First-principles data

Q: What does r²SCAN give for cubic antiperovskite Mn3InN (substrate: KTaO3(001))?
A: The ε_misfit on KTaO3(001) (best simple lattice match) is 2.5 %, the strain ε of the best symmetry-retaining coincidence lattice with KTaO3(001) is 2.5 % and the lattice mismatch strain with KTaO3(001) for the best simple match that retains symmetry is 2.5 %.